crystal & symmetry & theory & result \\
\hline
Nb$_{6}$NiC$_{4}$ & Cmcm, no. 63 & r²SCAN & average Bader volume of Nb 12.6 Å^3; average Bader volume of Ni 17.1 Å^3; average Bader volume of C 11.6 Å^3 \\
AgAl$_{3}$ & P2/c, no. 13 & r²SCAN & average Bader volume of Ag 20.8 Å^3; average Bader volume of Al 14.9 Å^3 \\
V$_{2}$Cr$_{3}$Ge & P6$_{3}$/mmc, no. 194 & r²SCAN & average Bader volume of V 11.3 Å^3; average Bader volume of Cr 12.3 Å^3; average Bader volume of Ge 16.4 Å^3 \\
LiMn3Se2S4 & P-3m1 & r2SCAN+rVV10 & average Bader volume of Li 3.4 Å^3; average Bader volume of Mn 9.7 Å^3; average Bader volume of Se 25.5 Å^3; average Bader volume of S 24.1 Å^3 \\
C$_{30}$H$_{22}$ & P-1, no. 2 & r2SCAN+rVV10 & average Bader volume of C 11.1 Å^3; average Bader volume of H 6.8 Å^3 \\
Tl2BaSn2S4 & C2/m & r2SCAN+rVV10 & average Bader volume of Tl 32.1 Å^3; average Bader volume of Ba 26.7 Å^3; average Bader volume of Sn 23.2 Å^3; average Bader volume of S 31.5 Å^3 \\
La$_{2}$MgIr$_{3}$P$_{4}$ & P-4m2, no. 115 & r²SCAN & average Bader volume of La 20.0 Å^3; average Bader volume of Mg 5.5 Å^3; average Bader volume of Ir 20.4 Å^3; average Bader volume of P 17.6 Å^3 \\
Sn$_{2}$PTe & R-3m, no. 166 & r2SCAN+rVV10 & average Bader volume of Sn 22.4 Å^3; average Bader volume of P 24.8 Å^3; average Bader volume of Te 33.8 Å^3 \\
Cu$_{5}$AlSi & Cmcm, no. 63 & r²SCAN & average Bader volume of Cu 13.2 Å^3; average Bader volume of Al 7.7 Å^3; average Bader volume of Si 13.4 Å^3 \\
Ca$_{8}$Ag$_{2}$In & Cm, no. 8 & r²SCAN & average Bader volume of Ca 20.0 Å^3; average Bader volume of Ag 66.6 Å^3; average Bader volume of In 68.5 Å^3 \\
Nb$_{4}$GaC$_{3}$ & P6$_{3}$/mmc, no. 194 & r²SCAN & average Bader volume of Nb 12.3 Å^3; average Bader volume of Ga 19.6 Å^3; average Bader volume of C 11.4 Å^3 \\
Cs$_{2}$In$_{4}$O$_{7}$ & P-31m, no. 162 & r²SCAN & average Bader volume of Cs 28.1 Å^3; average Bader volume of In 13.2 Å^3; average Bader volume of O 14.7 Å^3 \\
Cs2Fe2Br7 & Cm & r2SCAN+U+rVV10 & average Bader volume of Cs 38.7 Å^3; average Bader volume of Fe 14.2 Å^3; average Bader volume of Br 41.2 Å^3 \\
Ba$_{3}$Ce$_{2}$O$_{6}$ & C2/m, no. 12 & r2SCAN+U & average Bader volume of Ba 26.5 Å^3; average Bader volume of Ce 19.8 Å^3; average Bader volume of O 17.4 Å^3 \\
SrAu$_{12}$ & I4/mmm, no. 139 & r²SCAN & average Bader volume of Sr 18.2 Å^3; average Bader volume of Au 19.5 Å^3 \\
ZrAu$_{2}$Zn$_{6}$ & C2/m, no. 12 & r²SCAN & average Bader volume of Zr 14.4 Å^3; average Bader volume of Au 22.3 Å^3; average Bader volume of Zn 13.8 Å^3 \\